Calculated properties

With ωB97M-V/SMD//B3LYP-D4 with no outer waters, we obtain for aqueous [Co(C3H4N2)2(H2O)4]³⁺ (octahedral, singlet, ligand bound by 2 ring N, protonated at ring N ×2; ligand, in any protonation state: imidazole) a HOMO energy of -9.666 eV, a lowest virtual orbital energy εL (possibly a diffuse state) of -1.021 eV, a gas-to-solution transfer energy (continuum solvent model) of -1682.1 kJ/mol and a total dipole moment (COM origin) of 10.68 D. Calculations on the surface step Rh(hfac)* + O* → Rh(CF3C(O)CC(CF3)O)* + OH* on Rh(100) (hfac: hexafluoroacetylacetonate) with harmonic transition-state theory on RPBE//rev-vdW-DF2 (remark: a bond is so stretched that an adsorbate may be little more than its pieces; the barrier may be too low, as DFT didn't follow the whole path) yield a common logarithm of the rate constant of the forward reaction in s⁻¹ per site, at 200 °C and unit coverages of -0.3, a common logarithm of the rate constant of the forward reaction in s⁻¹ per site, at 300 °C and unit coverages of 1.9 and a common logarithm of the rate constant of the forward reaction in s⁻¹ per site, at 400 °C and unit coverages of 3.5. Calculations on a free-standing Hf0.5Zr0.5O2 slab (parent phase: polar orthorhombic Pca21, orientation: (100), cation layers: 6) (polar axis c, Hf and Zr in alternate planes, 1×2 cell, bare, doped with 1 Zn for Hf and 1 O vacancy per 51 Å² cell, dopants in the middle layers) with r2SCAN+rVV10 (remark: not checked against measurements; the doped film is only metastable) yield a layer-resolved mean bond-vector change on doping, cation layer 1 from the higher-E_vac face of the pristine film of 0.03 angstrom, a layer-resolved mean bond-vector change on doping, cation layer 2 from the higher-E_vac face of the pristine film of 0.06 angstrom, a layer-resolved mean bond-vector change on doping, cation layer 3 from the higher-E_vac face of the pristine film of 0.14 angstrom, a layer-resolved mean bond-vector change on doping, cation layer 4 from the higher-E_vac face of the pristine film of 0.56 angstrom, a layer-resolved mean bond-vector change on doping, cation layer 5 from the higher-E_vac face of the pristine film of 0.52 angstrom and a layer-resolved mean bond-vector change on doping, cation layer 6 from the higher-E_vac face of the pristine film of 0.40 angstrom. With r2SCAN+rVV10, we obtain for one H2 molecule in Si-rich a-SiN:H with 13 at.% H (Si52N56H16 model) (at one cell's lowest site, centred 2.48 Å from the nearest atom of the undisturbed glass, closest contact H to H 2.20 Å, at rest) (remark: the glass is a bond-switching model) a maximum guest harmonic frequency in the frozen-host approximation of 4320 cm^-1, a guest harm. vib. freq. (2nd highest, glass fixed) of 350 cm^-1, a 3rd highest harmonic vibrational wavenumber of the guest in the rigid glass of 260 cm^-1, a 4th largest harmonic wavenumber of the guest species with the host immobilized of 220 cm^-1, a 5th largest harmonic wavenumber of the guest species with the host immobilized of 160 cm^-1 and a 6th largest harmonic wavenumber of the guest species with the host immobilized of 120 cm^-1. With PBEsol ΔSCF on r2SCAN+rVV10 geometries, we obtain for an I atom (in I3Si; bonded to Si) of reacted SiI4 (split into I3Si (on Ti) and I (on Ti)) on bare TiN(100) (coverage 0.86 per nm²) (remark: its lab check passed, but had no case like this; other products may be lower; a charge-transfer final state, so the main line may lie higher) a BE(I 3d5/2) relative to the Fermi edge with single-line experimental calibration of 620.08 eV. Calculations on the reaction SiH3Cl* → SiH3* + Cl* on Si-terminated CoSi2(111) precovered with 0.7 iPr-dad per nm² (1.49 nm² cell, iPr-dad: 1,4-diisopropyl-1,4-diazabutadiene) with RPBE//rev-vdW-DF2 yield a reverse Ea relative to isolated adsorbed products of 1.69 eV and an ETS relative to the gas-phase reactant of 1.21 eV. With GGA-PBEsol, we obtain for the band of the umbrella of CH3 bonded to Si (3 modes per cell) at the reacting site before the step O-SiMe3* + ZrCl4 → O-ZrCl3* + SiMe3Cl (earlier: SiMe3(NMe2) binds at O-H and loses NMe2 as HNMe2) on hydroxylated (101) face of α-cristobalite SiO2 with 4.9 OH nm⁻² present as single silanols (1.6 nm² cell) (remark: not checked against measurements; rough, from few k-points) a per-cell infrared absorption intensity summed over x and y in the surface plane of 99 km/mol. With DD-PBE0 on HSE06 geometries, we obtain for the complex formed by a La-for-Zr substitution and H in an interstitial position in baddeleyite (zirconia) (charge +1, spin 1/2, about C1 symmetry, nucleus: O with 3 Zr at 2.15 to 2.25 Å and 1 La at 2.41 Å, 4.48 Å from the atom with the most spin) (remark: a lower, rearranged state exists) a ¹⁷O Fermi contact term of -3.08 MHz, a ¹⁷O anisotropic hfi parameter (A∥ − a)/2 of -2.12 MHz, a ¹⁷O NQCC of 0.88 MHz and a net spin within the atom's Voronoi cell of 0.012 electrons. Calculations on the solute element Pt at the (111)-oriented free surface of copper [#225] (unreconstructed, with the A step (close-packed, with a square microfacet), on the vicinal (557) surface with terraces 12.4 Å wide, one Pt per 7.6 Å of step) with r2SCAN+rVV10 on rescaled PBEsol geometries (remark: this method missed its lab check; the binding is too near zero to tell its sign) yield a step binding energy (most stable step site vs. most stable terrace site, positive if the step is favored) of 0.05 eV, a ΔE_step per unit step length (Pt, terrace → step) of -6 meV/Å, a log10 of the step-to-terrace site occupancy ratio (most stable site of each, dilute Boltzmann estimate at 25 °C) of 0.8, a log10 of the step-to-terrace site occupancy ratio (most stable site of each, dilute Boltzmann estimate at 200 °C) of 0.5 and a log10 of the step-to-terrace site occupancy ratio (most stable site of each, dilute Boltzmann estimate at 400 °C) of 0.4. Calculations on nitrogen-doped polar orthorhombic HfO2 (space group Pca2_1), N on 3.12% of anion sites, compensating V_O on 1.56% of O sites ((001) film at -2% biaxial strain, Hf32O61N2 cell, uniform polarization reversal with oxygen crossing the cation planes, through Pbcm) with r2SCAN+rVV10 (remark: not checked against measurements) yield a polarization switching barrier of 158.5 meV per formula unit, an energy difference between the reversed and initial states at fixed dopant positions of 23.3 meV per formula unit and a Ps along c (ΔP/2) of 66.7 μC/cm². With TASK on r2SCAN geometries, we obtain for F-43m AlP with [Si_Al] = 1.5×10²¹ cm⁻³ (6.25% of Al sites) (periodic array of neutral dopants, at the undoped r2SCAN lattice, no spin-orbit coupling) (remark: not checked against measurements) a band velocity at the Fermi surface normalized to the undoped band's (corrected for the dopant array's band folding) of 0.93, a band-unfolding weight on the Fermi surface of 91 %, a projection of the band onto Si atoms at the Fermi surface of 10 % and a fraction of the band on the replaced host atom prior to doping, at the Fermi surface of 3.4 %. Calculations on an ordered monolayer of the phosphonic acid C12H27O3P (R-PO(OH)2 → RPO3H* + H*, R = dodecyl, H* on a surface anion) on bare (010) facet of the β polymorph of Ga2O3 (2.91 molecules per nm², 2 per cell) with optB88-vdW on rev-vdW-DF2 geometries (remark: this kind of calculation missed its lab check; such changes were mostly too negative; protons moved, so the layer isn't quite the equation's product; includes a rearrangement of the surface) yield a vacuum level shift ΔE_vac on coating, excluding band bending of -0.89 eV. With r2SCAN meta-GGA, we obtain for B in an interstitial position in tungsten carbide [#187] (under 1 bar each of B2H6 and H2, if no compound forms) (remark: not checked against measurements; beyond the dilute limit, so only a formal value) a common logarithm of the equilibrium B-to-host atom ratio in solid solution at 400 °C of -1.1 and a common logarithm of the equilibrium B-to-host atom ratio in solid solution at 800 °C of 1.1. With harmonic transition-state theory on rev-vdW-DF2, we obtain for CN* → C* + N* on C-precovered Mo(321) (9.0 C atoms/nm²) (1.11 nm² cell) (remark: this method missed its lab check on clean surfaces' barriers; the surface itself rearranges; the search may have missed a lower arrangement of the layer; may include a further rebuilding of the surface) a log₁₀ of the forward rate constant kf (s⁻¹) at 200 °C of -2.3, a log₁₀ of the forward rate constant kf (s⁻¹) at 300 °C of 0.4, a log₁₀ of the forward rate constant kf (s⁻¹) at 400 °C of 2.2 and a log10 of the reverse reaction rate per site in s⁻¹ at unit coverages and 300 °C of -5.8. Calculations on Ta_1 on clean RuAl(110) with r2SCAN+rVV10 (remark: this method missed its lab check on metal adatoms; the slab's magnetism may be an artefact) yield an energy of adsorption from the free atom (negative for stable adsorption) of -7.543 eV. With LAK + Landauer transport, we obtain for the (33-64) TB in TaN (WC structure) (remark: the same calculation in r2SCAN missed its lab check on pure metals' clean boundaries; a lower structure may exist; sensitive to the cell, as the crystal has few channels) a specific resistance of 157 fΩ m², an average electron reflection coefficient of 80.4 % and a Landauer G/A of 0.005123 ×10¹⁵ S/m². With HSE06 on r2SCAN geometries, we obtain for an O atom (bonded to 1 In, 1 Ga and 1 Zn; 3.31 Å from the defect) at an O vacancy (charge 0; the missing O was bonded to 1 In, 1 Ga and 2 Zn; nearest metals In at 1.5 Å, Zn at 1.8 Å, Ga at 2.0 Å, Zn at 2.5 Å and Ga at 3.6 Å) in amorphous In-Ga-Zn oxide (In:Ga:Zn = 1:3:2) (remark: such values missed their lab check; a learned potential made the glass) an electric quadrupole coupling constant C_Q of the O-17 nucleus of 5.44 MHz. Calculations on outward diffusion of O at the stepped Ru(10-15) surface (the most weakly bound atom of an adsorbed layer of 14.8 O atoms/nm² (15 per cell), with the others left on the surface, from its most stable site up to 2.15 Å deep to that on the surface) with BEEF-vdW + harmonic transition-state theory on rescaled rev-vdW-DF2 geometries and vibrations (remark: not checked against measurements; the highest saddle may be that of a move along the surface) yield a log₁₀ rate constant (s⁻¹) at 200 °C of 6.3, a log₁₀ rate constant (s⁻¹) at 300 °C of 7.5 and a log₁₀ rate constant (s⁻¹) at 400 °C of 8.3. Calculations on Mg on Ir's site in amorphous Ir45Ta55 (mean over sites) with PBEsol on r2SCAN geometries (remark: not checked against measurements; a learned potential made the glass; only 2 sites gave a value) yield a formation energy of the substitutional atom, bulk Mg and Ir references of 1.29 eV. With LAK on r2SCAN geometries, we obtain for an O atom (bonded to 1 In and 2 Ga; 3.61 Å from the defect) at interstitial H (charge -1; as a hydroxyl; nearest metals Ga at 2.3 Å, Ga at 2.5 Å, In at 2.5 Å, In at 3.2 Å and In at 3.2 Å) in amorphous oxide of In and Ga in the atomic ratio 1:1 (remark: such values missed their lab check; a learned potential made the glass; metals trap two of the electrons, and in HSE06 such forms are almost never as stable as charge +1; includes a lasting rearrangement of the glass) an electric quadrupole coupling constant C_Q of the O-17 nucleus of 5.09 MHz. With RPBE + harmonic transition-state theory on rescaled r2SCAN geometries and vibrations, we obtain for Cl interstitial migration in hafnium nitride [#225] (at rest Cl takes a site of N and pushes that atom out, under 1 bar of Cl2, as if the solution stayed dilute and no compound formed) (remark: not checked against measurements; the small cell strains the interstitial, raising its energy; the small cell strains the saddle, raising its energy) a base-10 logarithm of the permeability in atoms per meter per second at 100 °C of -107.0, a base-10 logarithm of the permeability in atoms per meter per second at 400 °C of -51.5 and a base-10 logarithm of the permeability in atoms per meter per second at 800 °C of -25.8. Calculations on an In atom (bonded to 5 O; 3.69 Å from the defect) at an O vacancy holding two H (charge +2; as one H on metal and a hydroxyl; the missing O was bonded to 3 Ga; nearest metals Ga at 2.0 Å, Ga at 2.1 Å, Ga at 2.3 Å, Ga at 2.8 Å and Ga at 3.1 Å) in amorphous oxide of In and Ga in the atomic ratio 1:2 with r2SCAN meta-GGA (remark: not checked against measurements; a learned potential made the glass; without the cell's charged background, about 0.2 eV higher per unit of positive charge; with the core hole its sign may differ) yield an initial-state In 1s core-level binding energy shift relative to the In average in the defect-free film of 0.05 eV and an initial-state ΔBE(In 1s) vs. the same atom without the defect of -0.08 eV. Calculations on an O atom (neighbours In at 2.11 Å (which has 6 O), In at 2.11 Å (5 O), In at 2.20 Å (6 O)) in amorphous oxide of In and Zn in the atomic ratio 2:1 (defect-free, quenched sample 4) with r2SCAN ΔSCF (remark: not checked against measurements; a learned potential made the glass) yield an O 1s BE shift vs. mean O BE of the defect-free film of 0.03 eV. With HSE06 on r2SCAN+rVV10 geometries, we obtain for the polar Pca2₁ phase of ZrO2 with 6.25 cat.% Tm and compensating vacancies on 1.56% of O sites (stress-free, one quasi-random Zr30Tm2O63 cell, uniform polarization reversal with the polar and spacer layers swapping roles) (remark: not checked against measurements) a polarization switching barrier of 32.9 meV per formula unit. With HSE06 on r2SCAN geometries, we obtain for an In atom (bonded to 6 O at 2.09 to 2.22 Å) in amorphous In-Ga-Zn oxide (In:Ga:Zn = 1:2:1) (defect-free, quenched sample 5) (remark: such values missed their lab check, which had only other elements; a learned potential made the glass) a QCC C_Q for In-115 of -131 MHz. Calculations on the electron-induced dipolar dissociation of gaseous PH2(NiPr2) into H⁻ and PH(NiPr2)⁺ with CCSD(T)//ωB97X-D3(BJ) (remark: not checked against measurements) yield a thermochemical threshold at 0 K of 8.64 eV. Calculations on the reaction SiH3CH3* → SiH2CH3* + H* on Si-terminated TaSi2(10-12) precovered with 7.9 Br per nm² (1.53 nm² cell) with optB88-vdW//rev-vdW-DF2 (remark: the same calculation in rev-vdW-DF2 missed its lab check on clean surfaces' barriers; the surface itself rearranges; the layer rearranges into a higher form than its reference, and a lower one may exist; the layer has a lower arrangement that the search missed; may include a further rebuilding of the surface; only an estimate, as no saddle converged) yield a reverse Ea relative to isolated adsorbed products of 0.95 eV. With r2SCAN+rVV10//rev-vdW-DF2, we obtain for SiIN(C(CH3)(NCH(CH3)2))(CH(CH3)2) adsorbed on Ni/Si-terminated NiSi(010) (axes b < a < c) (remark: the same calculation in rev-vdW-DF2 missed its lab check) a formation energy with gas-phase CH4, NH3, SiH4, HI and H2 molecules as reference of 3.91 eV. With PBEsol on HSE06 geometries, we obtain for the complex formed by a B-for-Mg substitution and a F-for-O substitution in magnesium oxide (charge +1, spin 1/2, about Cs symmetry, nucleus: O with 6 Mg at 2.04 to 2.13 Å, 4.19 Å from the atom with the most spin, mean of 2 alike) a ¹⁷O Fermi contact term of -10.5 MHz, a ¹⁷O anisotropic hfi parameter (A∥ − a)/2 of -0.37 MHz, a ¹⁷O NQCC of -0.23 MHz and a net spin within the atom's Voronoi cell of 0.004 electrons. Calculations on a Mo atom (in F6Mo; bonded to 6 F, and to Ge of the surface) of reacted MoF6 (split into F5Mo (on Ge) and F (on Si)) on Si0.5Ge0.5(100), with OH on each dimer's Si and H on its Ge, on alternate sides of the row (coverage 0.82 per nm²) with r2SCAN+rVV10 (remark: one random arrangement of the alloy; other products may be lower) yield a shortest Mo–F bond length of 1.83 angstrom, a maximum Mo–F bond length of 2.39 angstrom, an adsorbate–surface Mo–Ge bond length of 2.69 angstrom and a height above the topmost non-hydrogen atom of the adsorbate-free surface of 1.0 angstrom. With r2SCAN on r2SCAN+rVV10 geometries, we obtain for the Ti-site Mg dopant–oxygen vacancy complex at the 180° (100) domain wall in tetragonal PbTiO3 (with a and b clamped to SrTiO3, charge 0, defect at (0.5, 0.5, 0.5) and (0.5, 0.5, 0) of the non-polar parent's cell, one defect per 65 Å² of wall) (remark: not checked against measurements; the defect partly reverses its neighbours) a defect–wall interaction energy, with attraction counted as positive of 0.060 eV. Calculations on an O atom (bonded to 3 In; 2.82 Å from the defect) at interstitial H (charge -1; as H on metal; nearest metals In at 1.8 Å, In at 2.1 Å, In at 2.8 Å, In at 2.9 Å and In at 3.5 Å) in amorphous oxide of In and Ga in the atomic ratio 3:1 with HSE06 on r2SCAN geometries (remark: such values missed their lab check; a learned potential made the glass; usually not the lowest form at this charge) yield an electric quadrupole coupling constant C_Q of the O-17 nucleus of 3.34 MHz.